Calculated properties

Task: estimate the PBEsol+D3 result for Ga3Al2P5 (space group R3m).
Answer: mean atomic volume 20.3 Å^3/atom